At the DFT (r2SCAN) level, AgTa₄S₈ (P6₃/mmc) shows a density of 6.96 g/cm³, an energy above competing phases of -11 meV/atom, a cohesive energy of 5.61 eV/atom and a states at Fermi level of 0.40 per eV per atom.
According to DFT (r2SCAN), a neutral N-site vacancy in Ti₃GeN₂ (P6₃/mmc) (in the nitrogen-rich limit) has a formation energy of 3.43 eV.
According to DFT (r2SCAN), SnGe25Si14 (P-4) has a formation energy of 0.02 eV per atom.
According to r²SCAN+D4, NbTe₂ (R-3c) has a barrier to sliding of 1.12 meV/Å² and a barrier to sliding, at the harder gap if there are two of 1.12 meV/Å².